compound	system	method	remark	result
an isolated pair of neutral Zr and Tc atoms	lowest electronic state found, head-on collision, by centre-of-mass energy	scalar-relativistic Hartree-Fock	not checked against measurements	r_min at 3 eV 1.850 angstrom; r_min at 10 eV 1.576 angstrom; r_min at 30 eV 1.362 angstrom; r_min at 100 eV 1.123 angstrom; r_min at 300 eV 0.906 angstrom; r_min at 1000 eV 0.667 angstrom
O interstitial in amorphous In-Ga-Zn-O (In:Ga:Zn = 2:3:1)	at a site where it rests at charge 0 as a peroxide ion, with O bonded to Ga at 1.91 Å, In at 2.13 Å, and O bonded to Zn at 2.05 Å, In at 2.25 Å, In at 2.62 Å, Fermi level at the conduction band minimum, against ½O2	HSE06	a learned potential made the glass; not checked against measurements, and a related check on crystals missed; one site in one model	E^f (q = 0) 1.10 eV; E^f (q = -2) -1.01 eV